## Fe2 Mg1 (P6_3/mmc)
r2SCAN results
C_abs/V of a small sphere in water (400–700 nm): 19 μm²/μm³
C_abs/V of a small sphere in water (700–1350 nm): 5.6 μm²/μm³

## Cu2 Zn1 (I4_1/amd)
r2SCAN results
C_abs/V of a small sphere in water (400–700 nm): 27 μm²/μm³
C_abs/V of a small sphere in water (700–1350 nm): 0.70 μm²/μm³

## C1 N1 Ti6 Zn2 (Fm-3m)
r2SCAN results
C_abs/V of a small sphere in water (400–700 nm): 14 μm²/μm³
C_abs/V of a small sphere in water (700–1350 nm): 3.6 μm²/μm³

## Ni2RhSe2 (P-1)
r2SCAN results
C_abs/V of a small sphere in water (400–700 nm): 20 μm²/μm³
C_abs/V of a small sphere in water (700–1350 nm): 4.2 μm²/μm³

## Rh7 Sb6 Sc4 (Im-3m)
r2SCAN results
C_abs/V of a small sphere in water (400–700 nm): 13 μm²/μm³
C_abs/V of a small sphere in water (700–1350 nm): 4.1 μm²/μm³

## Au4 Mg6 Sr1 (P-6m2)
r2SCAN results
C_abs/V of a small sphere in water (400–700 nm): 22 μm²/μm³
C_abs/V of a small sphere in water (700–1350 nm): 3.2 μm²/μm³

## Ca3 Pt2 Zn4 (C2/m)
r2SCAN results
C_abs/V of a small sphere in water (400–700 nm): 25 μm²/μm³
C_abs/V of a small sphere in water (700–1350 nm): 6.1 μm²/μm³

## P1 Pt3 Sr1 (P4/nmm)
r2SCAN results
C_abs/V of a small sphere in water (400–700 nm): 16 μm²/μm³
C_abs/V of a small sphere in water (700–1350 nm): 5.0 μm²/μm³

## B1 Ni2 Rh1 Sc1 (P4/mmm)
r2SCAN results
C_abs/V of a small sphere in water (400–700 nm): 14 μm²/μm³
C_abs/V of a small sphere in water (700–1350 nm): 4.6 μm²/μm³

## B1 Ca1 Ir1 (Cmce)
r2SCAN results
C_abs/V of a small sphere in water (400–700 nm): 17 μm²/μm³
C_abs/V of a small sphere in water (700–1350 nm): 5.8 μm²/μm³

## As3 Ge1 Ir4 Sr2 (P-4m2)
r2SCAN results
C_abs/V of a small sphere in water (400–700 nm): 22 μm²/μm³
C_abs/V of a small sphere in water (700–1350 nm): 6.0 μm²/μm³

## Au4 Hf1 Pd2 (C2/m)
r2SCAN results
C_abs/V of a small sphere in water (400–700 nm): 14 μm²/μm³
C_abs/V of a small sphere in water (700–1350 nm): 5.2 μm²/μm³

## Ni4 Sc2 Zn5 (Fmmm)
r2SCAN results
C_abs/V of a small sphere in water (400–700 nm): 14 μm²/μm³
C_abs/V of a small sphere in water (700–1350 nm): 5.8 μm²/μm³

## indium(I) fluoride (P4/nmm)
r2SCAN+rVV10 results
C_abs/V of a small sphere in water (400–700 nm): 9.5 μm²/μm³
C_abs/V of a small sphere in water (700–1350 nm): 0.53 μm²/μm³

## As1 Cu1 Te1 (Pnma)
r2SCAN results
C_abs/V of a small sphere in water (400–700 nm): 13 μm²/μm³
C_abs/V of a small sphere in water (700–1350 nm): 5.7 μm²/μm³

## Ca1 Hf1 Zn2 (P4/mmm)
r2SCAN results
C_abs/V of a small sphere in water (400–700 nm): 18 μm²/μm³
C_abs/V of a small sphere in water (700–1350 nm): 6.0 μm²/μm³

## B6 Nb4 Ta1 (Cmmm)
r2SCAN results
C_abs/V of a small sphere in water (400–700 nm): 14 μm²/μm³
C_abs/V of a small sphere in water (700–1350 nm): 5.3 μm²/μm³

## Zr6C4Sb (Cmcm)
r2SCAN results
C_abs/V of a small sphere in water (400–700 nm): 13 μm²/μm³
C_abs/V of a small sphere in water (700–1350 nm): 6.6 μm²/μm³

## ordered In0.2Ga0.4Al0.4 (C2/m)
r2SCAN results
C_abs/V of a small sphere in water (400–700 nm): 5.2 μm²/μm³
C_abs/V of a small sphere in water (700–1350 nm): 2.0 μm²/μm³

## Pt2 Sc1 Sn1 (Pmmn)
r2SCAN results
C_abs/V of a small sphere in water (400–700 nm): 16 μm²/μm³
C_abs/V of a small sphere in water (700–1350 nm): 5.4 μm²/μm³

## Mg2 Sb2 Y1 (P-3m1)
r2SCAN+rVV10 results
C_abs/V of a small sphere in water (400–700 nm): 9.8 μm²/μm³
C_abs/V of a small sphere in water (700–1350 nm): 11 μm²/μm³

## Bi2 Ni1 (Pnma)
r2SCAN+rVV10 results
C_abs/V of a small sphere in water (400–700 nm): 12 μm²/μm³
C_abs/V of a small sphere in water (700–1350 nm): 3.8 μm²/μm³

## Al4 Ga3 Nb2 (C2/m)
r2SCAN results
C_abs/V of a small sphere in water (400–700 nm): 7.0 μm²/μm³
C_abs/V of a small sphere in water (700–1350 nm): 2.8 μm²/μm³

## Ca2RuAl3 (P63/mmc)
r2SCAN results
C_abs/V of a small sphere in water (400–700 nm): 16 μm²/μm³
C_abs/V of a small sphere in water (700–1350 nm): 5.7 μm²/μm³